Calculated properties

At the r2SCAN meta-GGA level, Sn4AgMg3Sr2 in P-4m2 shows a unscreened plasma energy of free electrons of 4.00 eV, a least unscreened plasma energy over polarisations of 1.49 eV, a lowest plasmon of 11.66 eV, a sunlight absorbed by an opaque piece of 43 %, a daylight through a 10 nm film of 26 % and a width of hyperbolic range of 0.82 eV.

According to r2SCAN meta-GGA, Au6GeBi2 in P-3m1 has a mean Bader charge (Au) of -0.33 e, a mean Bader charge (Ge) of 0.47 e and a mean Bader charge (Bi) of 0.74 e.

According to r2SCAN meta-GGA, NpMgPbO6 in P-31c has a largest spin moment within a sphere of 1.02 μB.

According to r2SCAN meta-GGA, GaPdNb2 in P4/mmm has a unscreened plasma energy of free electrons of 5.97 eV, a least unscreened plasma energy over polarisations of 4.74 eV, a lowest plasmon of 16.65 eV, a plasmonic quality −ε1/ε2 at 633 nm of 0.46, a sunlight absorbed by an opaque piece of 34 % and a daylight through a 10 nm film of 24 %.

At the HSE06 hybrid DFT level, Tl2ReCl5F in I4mm shows a calculated band gap of 2.81 eV.

At the r2SCAN meta-GGA level, Nb3Na2F9 in C2/m shows a calculated band gap of 1.65 eV.

At the r²SCAN+rVV10 level, KP7 in Pbcm shows an energy above hull of 13 meV/atom, a cohesive energy of 3.44 eV/atom and a density of 2.24 g/cm³.

At the r²SCAN+rVV10 level, FrRbTe5 in Cm shows a hole mass (along b) of 0.24 m_e, a hole mass (at 10° from the normal to the ab plane) of 0.49 m_e and a hole mass (at 10° from a) of 0.98 m_e.

At the r2SCAN meta-GGA level, RhCa6Sr2 in Fm-3m shows a mean Bader charge (Sr) of 0.75 e, a mean Bader charge (Ca) of 0.37 e and a mean Bader charge (Rh) of -3.74 e.

According to r²SCAN+rVV10 shifted to the HSE06 gap, Tl2AcPuS4 in P2/m has a refractive index at long wavelengths of 2.40, an electronic permittivity of 5.74, a refractive index at 589 nm of 2.52, a birefringence at long wavelengths of 0.055, a birefringence at 589 nm of 0.098 and an onset of direct absorption at 1 per μm of 2.76 eV.

According to r2SCAN meta-GGA, Pu2Si2O7 in C2/m has a nearest neighbours (Si–O) of 1.63 Å and a nearest neighbours (Pu–O) of 2.35 Å.

At the r2SCAN meta-GGA level, Pd4ZrSc2Ge4 in Immm shows a mean Bader charge (Sc) of 1.61 e, a mean Bader charge (Zr) of 1.59 e, a mean Bader charge (Pd) of -0.71 e and a mean Bader charge (Ge) of -0.49 e.

According to r²SCAN+rVV10, AuLaTe in P4/nmm has a mean Bader charge (La) of 1.72 e, a mean Bader charge (Au) of -0.63 e and a mean Bader charge (Te) of -1.08 e.

At the r²SCAN+rVV10 level, C5H11ClN4O in P21 shows an electrons per atom (filled shells, N 2p) of 3.1, a band centre from the valence band top (filled shells, N 2p) of -5.12 eV, an electrons per atom (filled shells, Cl 3p) of 5.7 and a band centre from the valence band top (filled shells, Cl 3p) of -0.73 eV.

According to r2SCAN meta-GGA, InAg8Mg2 in Imm2 has a plasma frequency of 6.79 eV, a rms Fermi velocity of 10.8 ×10⁵ m/s, a resistivity times mean free path of 12.0 ×10⁻¹⁶ Ω m², a lowest plasma frequency of 6.76 eV, a highest plasma frequency of 6.83 eV and a resistivity times mean free path along best axis of 11.6 ×10⁻¹⁶ Ω m².

At the r2SCAN meta-GGA level, L10 ZnPt shows a calculated band gap of 0.00 eV.

At the r²SCAN+rVV10 level, UPtRbTe3 in Cmcm shows a states at Fermi level with spin-orbit coupling of 0.42 per eV per atom.

At the r²SCAN+rVV10 level, KBrCl3 in P1 shows an energy above hull of 25 meV/atom, a cohesive energy of 2.29 eV/atom and a density of 2.54 g/cm³.

At the r2SCAN meta-GGA level, ScNiPt2 in P4/mmm shows a quadrupole coupling size (Ni) of 7.41 MHz and a highest NQR line (Ni) of 3.71 MHz.

At the r2SCAN meta-GGA level, Mg2NiSn in P63/mmc shows a resistivity times mean free path along worst axis of 37.0 ×10⁻¹⁶ Ω m².

At the r2SCAN meta-GGA level, Mn2YLaSi4 in Pm shows a shear modulus of 65.0 GPa, a Young's modulus of 157 GPa, a Poisson ratio of 0.21, a density of 5.06 g/cm³, a hydrostatic bulk modulus of 90.4 GPa and a universal anisotropy index of 0.30.

According to r2SCAN meta-GGA, Sn3In2Ba2 in C2/m has a mean Bader charge (Ba) of 1.19 e, a mean Bader charge (In) of -0.28 e and a mean Bader charge (Sn) of -0.61 e.

According to r2SCAN meta-GGA, Ru2Ta2La in I4/mmm has a states at Fermi level with spin-orbit coupling of 0.75 per eV per atom and a cohesive energy with spin-orbit coupling of 6.51 eV/atom.

At the HSE06 hybrid DFT level, KSeO3F in P-3m1 shows a calculated least direct gap of 5.68 eV and a calculated band gap with spin-orbit coupling of 5.68 eV.

According to r²SCAN+rVV10, BiInCa2Sb in P21/m has a states at the Fermi level per eV per atom of its element (Ca 3d) of 0.091, a states at the Fermi level per eV per atom of its element (In 5s) of 0.070, a states at the Fermi level per eV per atom of its element (In 5p) of 0.20, a states at the Fermi level per eV per atom of its element (Bi 6s) of 0.027, a states at the Fermi level per eV per atom of its element (Bi 6p) of 0.32 and a states at the Fermi level per eV per atom of its element (Sb 5s) of 0.002.

At the r2SCAN meta-GGA level, Ga2SrP2 in P21/c shows an electron mass (along c) of 0.25 m_e, an electron mass (along b) of 0.91 m_e and an electron mass (normal to the bc plane) of 0.94 m_e.

According to r2SCAN meta-GGA, Pt3IrSr2Si4 in P-4m2 has a permittivity at 633 nm (ε1) of -6.0 and a permittivity at 633 nm (ε2) of 16.

According to r²SCAN+rVV10, the 99Ru nuclear gamma resonance (NGR) spectrum of RuCaLi2Cl8 in P-1 has an isomer shift against Ru metal (Ru) of -0.40 mm/s, a quadrupole coupling (Ru) of 1.18 mm/s, a field gradient Vzz (Ru) of 15.3 ×10²¹ V/m² and a field gradient's asymmetry (Ru) of 0.49.

According to r2SCAN meta-GGA, RbB3O5 in P212121 has an energy above hull of 0.0 meV/atom, a cohesive energy of 6.31 eV/atom and a density of 2.92 g/cm³.

At the r²SCAN+U+rVV10 shifted to the HSE06 gap level, MnK3Br5 in I4/mcm shows an onset of direct absorption at 1 per μm of 4.93 eV, a calculated onset above band gap of 0.20 eV, an onset of direct absorption at 10 per μm of 5.06 eV, a direct absorption at 589 nm of 0.00 per μm and an efficiency of an ideal solar cell 0.5 μm thick by direct absorption of 0.0 %.

At the r²SCAN+U level, ScNiKF6 in Imma shows a distance to the next valence band of its spin of 0.08 eV.

According to r2SCAN meta-GGA, SnZnBa2 in P21/m has a states at Fermi level with spin-orbit coupling of 0.16 per eV per atom.